Simulation summary

- diamond cubic Si (Fd-3m), B-Se pair (B<sub>Si</sub>–Se<sub>Si</sub>), charge +1, C3v symmetry: DFT-r2SCAN average B–Si bond length (3 bonds of the defect B, 64-site supercell) 2.068 Å, total spin magnetic moment 0 μB
- gas-phase dissociation SiMe2F → SiMeF + CH3: B2GP-PLYP-D3(BJ)//ωB97X-D3(BJ) (remark: not checked against measurements) bond strength (BDE, 0 K) 2.35 eV
- TiSi<sub>2</sub> (Fddd), C54 structure, axes b < a < c, in biaxial tension in (010), equal strains in the plane, free along its normal: DFT-r2SCAN (remark: past the first instability in r2SCAN) mean in-plane true stress σ<sub>∥</sub> (biaxial ε = 10%) 19.9 GPa, mean in-plane true stress σ<sub>∥</sub> (biaxial ε = 12%) 20.4 GPa, mean in-plane true stress σ<sub>∥</sub> (biaxial ε = 14%) 20.6 GPa, mean in-plane true stress σ<sub>∥</sub> (biaxial ε = 16%) 20.5 GPa, mean in-plane true stress σ<sub>∥</sub> (biaxial ε = 18%) 20.2 GPa, mean in-plane true stress σ<sub>∥</sub> (biaxial ε = 20%) 19.9 GPa
- an O vacancy in a stack of orthorhombic Hf0.5Zr0.5O2 between TiN(111) electrodes with 5.6 more O per nm², 6.3 Å from the electrode's outer plane at interface 1, in the orthorhombic Hf0.5Zr0.5O2, at a site bonded to 2 Hf + 2 Zr, 6.3×10¹³ per cm²: DFT-HSE06 (remark: one site in one model; another charge is nearly as low; includes a false magnetism of the electrode) defect charge state with E<sub>F</sub> aligned to the electrode Fermi level -2 e, defect-to-electrode electron transfer (Bader charge analysis) -0.91, shortest interatomic distance across the vacancy (Zr–Hf) 3.34 Å
- Ni substituting for one Ru atom 2.3 Å beneath the stepped Ru(10-15) surface: rev-vdW-DF2 height of Ni relative to the top atomic plane of the clean surface -2.36 Å, deviation of the nickel atom from the regular lattice position 0.07 Å, Ni–Ru NN distance 2.54 Å, partial charge on Ni from Bader analysis 0.04 e, maximum host-atom displacement 0.08 Å
- In on Ga's site in free-standing monolayer GaSe: rev-vdW-DF2 (remark: a lower bound, as the guest's own compounds aren't counted; not checked against measurements) ΔH<sub>f</sub>(q = 0), Ga-rich, In referenced to its elemental solid 0.27 eV, ΔH<sub>f</sub>(q = 0), Se-rich, In referenced to its elemental solid -0.79 eV
- the first intermediate in the aqueous cleavage of the Si-O bond of Si(OSiH3)2F-OSiH3 (a cluster model of SiO2) by HF2⁻, 3 further explicit waters, etchant at 1 mol/L, associative path; at this point: adduct: B3LYP-D4/C-PCM Si–O(leaving group) distance 1.676 Å
- Pca2₁ ZrO<sub>2</sub> with 3.12% Mg on cation sites, compensated by vacancies on 1.56% of O sites, (001) film at -3% biaxial strain, one quasi-random Zr31MgO63 cell, uniform polarization reversal through the tetragonal structure: HSE06 on r2SCAN+rVV10 geometries computed energy band gap (at the transition state) 5.35 eV
- pair of neutral He and Hg atoms in vacuum, lowest electronic state found, head-on collision, by centre-of-mass energy: scalar-relativistic MP2 (remark: not checked against measurements) distance of closest approach r<sub>0</sub> at E = 1000 eV 0.3081 Å, distance of closest approach r<sub>0</sub> at E = 3000 eV 0.1873 Å
- Ir (Fm-3m), Al_Ir–O_Ir pair (with O off-center), 108-site supercell, 4.85 Å apart, on lattice sites 4.72 Å apart, sharing no host neighbours, O beside 3 Ir: RPBE on rescaled r2SCAN geometries (remark: the same calculation in r2SCAN missed its lab check on indium's pairs in Cu and Ag; may include binding to the vacancy beside O) binding energy E<sub>b</sub> (positive values indicate an attractive interaction) -0.017 eV
- HCl/chlorinated m-HfO<sub>2</sub>(-111) with 2.3 terminal + 6.9 bridging Cl nm⁻², coverage 0.76 per nm², intact: r2SCAN+rVV10 q<sub>ads</sub> (Bader, net) -0.02 e, vacuum level shift upon adsorption 0.20 eV
- non-crystalline InGaZnO<sub>4</sub> formed by cooling at 3 kelvin per picosecond, O atom (bonded to 2 In, 1 Ga and 1 Zn; 2.87 Å from the defect) at interstitial H (charge +1; as a hydroxyl; nearest metals Ga at 2.5 Å, Ga at 2.5 Å, In at 2.7 Å, In at 2.7 Å and In at 3.0 Å): HSE06 on r2SCAN geometries (remark: such values missed their lab check; a learned potential made the glass) ¹⁷O quadrupole coupling C_Q (eQV_zz/h) 2.66 MHz
- CsCl-type RuSi(110) slab with one Pt-for-Ru substitution 0.2 Å below its Ru/Si-terminated surface: r2SCAN+rVV10 on rescaled rev-vdW-DF2 geometries (remark: the same calculation in rev-vdW-DF2 missed its lab check on pure metals) E<sub>sub</sub> (Pt replacing Ru, solid Pt and Ru as references) -0.21 eV, segregation energy E<sub>seg</sub> with respect to the same type of site at a depth of 4.2 Å (negative if this site is favoured) -1.12 eV
- ring cleavage of surface-bound cyclo[C(CHC)CHCHCHCH] to give the open-chain species CHCHC(CHC)CHCH* on Ni(111): optB88-vdW//rev-vdW-DF2 (remark: the same calculation in rev-vdW-DF2 missed its lab check) reaction barrier measured from the adsorbed reactant 1.06 eV
- amorphous In-Ga-Zn oxide (In:Ga:Zn = 4:2:3), O atom (bonded to 3 In and 1 Zn at 1.91 to 2.25 Å), defect-free, quenched sample 1: DFT-r2SCAN (remark: such values missed their lab check; a learned potential made the glass) ¹⁷O quadrupole coupling C_Q (eQV_zz/h) -2.53 MHz, quadrupolar asymmetry 0.41
- acetic acid adsorbed on α-quartz SiO2(0001) with 9.7 geminal silanols per nm², coverage 0.70 per nm², intact: CCSD(T)-corrected RPA+rSE//r2SCAN+rVV10 (remark: this method missed its lab check) adsorption energy (negative if bound) -0.63 eV
- bare W(110) versus amorphous Si<sub>3</sub>N<sub>4</sub> with surface densities of 4.3 nm⁻² NH<sub>2</sub> and 4.3 nm⁻² NH, initial uptake of Mo(CO)6 after the inhibitor 1,2,4-triazole (100 Pa; a layer with a one-molecule gap in each cell wherever it stays), precursor at 10 Pa: transition-state theory on optB88-vdW//r2SCAN+rVV10 (no better than guessing on published processes) (remark: r2SCAN+rVV10 missed its lab check on sticking probabilities; first steps on ideal surfaces, not a film's selectivity; one patch of a glass that a learned potential made; the slab has a lower form; this approach missed its lab check on selectivity; uptake on W(110) may be too high) log10 of the uptake rate ratio of W(110) to Si<sub>3</sub>N<sub>4</sub> at 150 °C 10.4, log10 of the uptake rate ratio of W(110) to Si<sub>3</sub>N<sub>4</sub> at 250 °C 9.2, log10 of the uptake rate ratio of W(110) to Si<sub>3</sub>N<sub>4</sub> at 350 °C 8.0
- pair of neutral Cu and Sn atoms in vacuum, lowest electronic state found, relative to the separate atoms: scalar-relativistic PBE0 (remark: not checked against measurements) energy relative to the separated atoms at R = 0.3 Å 8983.3 eV, energy relative to the separated atoms at R = 0.35 Å 6028.8 eV, energy relative to the separated atoms at R = 0.4 Å 4214.7 eV, energy relative to the separated atoms at R = 0.45 Å 3029.6 eV, energy relative to the separated atoms at R = 0.5 Å 2159.8 eV, energy relative to the separated atoms at R = 0.6 Å 1150.5 eV
- H-terminated Si(001)-(2×1) with one monolayer of Ge on top, bare only at the reaction site, reaction GeH2* → Ge* + H2(g) (elimination from an adsorbed fragment; the group's H leaves with one of its own H atoms) bridging neighbouring atoms of two dimers in one row (Ge and Ge), 2.36 nm² cell: transition-state theory on HSE06-D3(BJ)//r2SCAN+rVV10 (remark: not checked against measurements; a lower path may exist) log10(k/s⁻¹) at 400 °C 1.7, log10(k/s⁻¹) at 600 °C 4.5, log10(k/s⁻¹) at 800 °C 6.3, log10(k/s⁻¹) at 1000 °C 7.5
- hydrogen interstitial (H_i) in a-In-Ga-Zn-O with In:Ga:Zn = 2:2:1: HISS (remark: a learned potential made the glass; not checked against measurements) site-to-site spread (SD) of the lowest single-hop O–O proton transfer barrier, q = +1 0.23 eV
- rutile SnO<sub>2</sub> (P4<sub>2</sub>/mnm), Al-for-Sn substitution, charge -1: DFT-r2SCAN off-centre shift of aluminum relative to the lattice site 0.00 Å
- pair of neutral Sc and Ta atoms in vacuum, lowest electronic state found, relative to the separate atoms: scalar-relativistic ωB97M-V (remark: not checked against measurements) energy relative to the separated atoms at R = 0.3 Å 8670.9 eV, energy relative to the separated atoms at R = 0.35 Å 5780.3 eV, energy relative to the separated atoms at R = 0.4 Å 3954.8 eV, energy relative to the separated atoms at R = 0.45 Å 2756.8 eV, energy relative to the separated atoms at R = 0.5 Å 1970.0 eV, energy relative to the separated atoms at R = 0.6 Å 1077.9 eV
- the aqueous cleavage of the Si-Si bond of Si(OH)-Si at a corner of a ten-atom cage cut from silicon and capped with H, as on a (111) face (a cluster model of silicon) by HF, 3 further explicit waters, etchant at 1 mol/L, associative path: PBE0-D3(BJ)/SMD//B3LYP-D4 (remark: this method missed its lab check; the change with temperature is unreliable; rough, as its top isn't a saddle) log10 k (Eyring, per bond, k in s⁻¹, 80 °C, 1 M etchant) -2.3
- electron-induced dipolar dissociation of gaseous NHCl<sub>2</sub> into H⁻ and NCl<sub>2</sub>⁺: PBE0-D3(BJ)//ωB97X-D3(BJ) (remark: not checked against measurements) 0 K thermochemical threshold energy 12.69 eV
- the reaction CH2CHCH2* → CH2CH* + CH2* on Ni-terminated δ-Ni2Si(100) (axes b < a < c): optB88-vdW//rev-vdW-DF2 (remark: not checked against measurements) reaction energy relative to isolated adsorbed species, without coadsorbate interactions 0.83 eV
- 3-layer stack of InSe in AbbA CaaC AbbA stacking, sites lettered from the bottom, anions in capitals, doped by two symmetric gates, carriers at 300 K, atoms held fixed: DFT (LDA) (remark: not checked against measurements) fraction of holes in layer 1 from the bottom at p = 3×10¹³ cm⁻² 0.28, fraction of holes in layer 2 from the bottom at p = 3×10¹³ cm⁻² 0.44, fraction of holes in layer 3 from the bottom at p = 3×10¹³ cm⁻² 0.28, fraction of holes in layer 1 from the bottom at p = 1×10¹³ cm⁻² 0.27, fraction of holes in layer 2 from the bottom at p = 1×10¹³ cm⁻² 0.47, fraction of holes in layer 3 from the bottom at p = 1×10¹³ cm⁻² 0.27
- reactant complex of the gas-phase ligand exchange RhCp(CO)2 + AlH3 → RhH(CO)2 + AlH2Cp, singlet: ωB97X-D3(BJ) scissile Rh–C bond distance 2.21 Å, rhodium-carbon bond order from Mayer analysis for the bond that the reaction breaks 1.85, scissile Al–H bond distance 1.60 Å, aluminum-hydrogen bond order from Mayer analysis for the bond that the reaction breaks 0.94, r(Rh–H) for the bond made in the reaction 3.33 Å, Mayer bond order of the Rh–H bond formed in the reaction 0.02
- substitution of C<sub>3</sub>H<sub>4</sub>N<sub>2</sub> for H<sub>2</sub>O in aqueous [Hg(H<sub>2</sub>O)<sub>6</sub>]²⁺ to form [Hg(C<sub>3</sub>H<sub>4</sub>N<sub>2</sub>)(H<sub>2</sub>O)<sub>5</sub>]²⁺, ligand, in any protonation state: pyrazole: ωB97M-V/SMD//B3LYP-D4 with 12 explicit outer waters plus a DLPNO-CCSD(T) correction found without them (remark: the same calculation in ωB97M-V/SMD missed its lab check; the method's mean absolute error on like measurements is 2.3 log units) lg K for complex formation at 25 °C 6.1
- interstitial Ir in amorphous SiO<sub>2</sub>, mean over cells' lowest sites: r2SCAN+rVV10 on r2SCAN geometries (remark: not checked against measurements; a learned potential made the glass; inside a band) transition level ε(3+/2+) measured from the VBM -0.59 eV
- W<sub>2</sub>C (P-31m), bound H–vacancy pair, with the vacancy on the W site,: PBEsol on rescaled r2SCAN geometries (remark: not checked against measurements) common logarithm of the vacancy content per matrix atom that puts half of the H in H–vacancy complexes at 100 °C -7.4, common logarithm of the vacancy content per matrix atom that puts half of the H in H–vacancy complexes at 400 °C -4.0, common logarithm of the vacancy content per matrix atom that puts half of the H in H–vacancy complexes at 800 °C -2.4
- the gas-phase dissociative ionization e⁻ + Al(NEt2)2 → Al(NEt2) + NEt2⁺ (rearranged) + 2 e⁻: B2GP-PLYP-D3(BJ)//ωB97X-D3(BJ) (remark: not checked against measurements) 0 K thermochemical threshold energy 7.06 eV
- dissociation of adsorbed AlH<sub>3</sub>Br into adsorbed AlH<sub>3</sub> and Br on Mo(110): r2SCAN+rVV10//rev-vdW-DF2 (remark: this method puts whole depositions too far uphill; a bond is so stretched that an adsorbate may be little more than its pieces) reaction energy relative to isolated adsorbed species, without coadsorbate interactions -0.27 eV